Mg2Pt6B [Fm-3m] by rSCAN -> volume 14.7 Å³/atom